DFT results

Task: estimate the r²SCAN on HSE06 geometries result for Ni replacing Ge (Ni<sub>Ge</sub>) in rutile germanium oxide [P4<sub>2</sub>/mnm] (charge -2, spin 1, about D2h symmetry, nucleus: O with 2 Ge at 1.81 Å and 1 Ni at 1.99 Å, 1.99 Å from the atom with the most spin, mean of 4 alike).
Answer: Voronoi spin population of the atom 0.047 electrons

Q: What does HSE06 on r²SCAN+rVV10 geometries give for a CuInP2S6-type monolayer of CuGaP2Se6 in its polar form (polar form with dipole up, applied vertical field D/ε0, positive upward, atoms fixed) (remark: not checked against measurements)?
A: The clamped-ion out-of-plane polarizability per unit area over ε_0 (derivative of the potential step with respect to the field) is 5.40 Å.

Task: estimate the PBEsol on HSE06 geometries result for the Sc-F pair (Sc<sub>Si</sub>–F<sub>C</sub>) in 4H-carborundum [P6<sub>3</sub>mc] (4H polytype, charge -1, spin 1/2, on the hexagonal site of Si and the quasi-cubic site of C, about Cs symmetry, nucleus: Sc with 1 F at 2.02 Å and 3 C at 2.13 to 2.17 Å, part of the defect and with the most spin) (remark: transition-metal guests' couplings missed their lab check).
Answer: a<sub>iso</sub>(⁴⁵Sc) 8.83 MHz and axial anisotropic part b of the scandium-45 hyperfine tensor (A∥ = a + 2b) 23.0 MHz

Q: What does DFT-r2SCAN give for wurtzite AlN with Zn on 25% of the cation sites and Ge on 25% of the cation sites (stress-free, one quasi-random Al24Zn12Ge12N48 cell, uniform polarization reversal through the layered hexagonal structure) (remark: not checked against measurements)?
A: The energy barrier to polarisation reversal, ΔE<sub>b</sub> is 386.3 meV per formula unit, the ΔE between final and initial polarization states, E<sub>final</sub> − E<sub>initial</sub>, with dopants kept on their original sites is 7.3 meV per formula unit and the switched charge density along c divided by two (P<sub>s</sub>) is 135.6 μC/cm2.

Q: What does LAK on r²SCAN geometries give for β-Ga<sub>2</sub>O<sub>3</sub> (space group C2/m) doped with 3.2×10²¹ cm⁻³ Ta (8.33% substitution on the Ga sublattice) (charge-neutral periodic doping, site bonded to 6 oxygen atoms, cell fixed to the undoped r2SCAN lattice, dopant site symmetry m, no spin-orbit interaction) (remark: not checked against measurements; one dopant per cell can't show mixed charge states; dopant states pin the Fermi level, so the carrier count is an estimate)?
A: The number of free electrons per dopant atom is 0.62.

Q: What does DFT-HSE06 give for O_i in a-Ga-Zn-O (Ga:Zn = 2:1) (at a site where it rests at charge 0 as a peroxide ion, with O bonded to Ga at 1.95 Å, Zn at 2.03 Å, Ga at 2.03 Å, and O bonded to Ga at 1.99 Å, Zn at 2.22 Å) (remark: a learned potential made the glass; not checked against measurements, and a related check on crystals missed; the RPA puts such levels lower in energy; one site in one model; includes a lasting rearrangement of the glass)?
A: The (0/-2) defect level below the bottom of the conduction band is 1.77 eV.

Task: estimate the r²SCAN with HSE06 band edges result for Ce on Al's site in rhombohedral LaAlO3 [R-3c] (in the growth that favours it most, with chemical potentials relative to the elements of -2.09 eV for Ce and -1.78 eV for Al) (remark: not converged with the cell's size; not checked against measurements).
Answer: ΔE<sub>f</sub>(q = +1) with the Fermi energy at the VBM 0.37 eV, ΔE<sub>f</sub>(q = 0) with the Fermi energy at the VBM 4.69 eV, ΔE<sub>f</sub>(q = -2) with the Fermi energy at the VBM 16.07 eV and defect formation energy with E<sub>F</sub> halfway between the VBM and CBM 3.03 eV

Q: What does DFT-r2SCAN give for He<sub>i</sub> diffusion in Ta<sub>2</sub>N (tantalum heminitride) [P-31m] (remark: not checked against measurements; reaching this path from the most stable site may cost more)?
A: The activation barrier for 3D migration neglecting zero-point vibrational energy is 0.62 eV and the activation barrier for 3D migration including zero-point vibrational energy is 0.60 eV.